DFT results

Within r2SCAN meta-GGA, an extra Ga atom in densified amorphous SiO2 (charge +1, mean over cells' lowest sites) (remark: this method missed its lab check; the glass is a bond-switching model) is found to have a d$_{min}$(Ga–X), X = any neighbouring atom of 2.45 angstrom.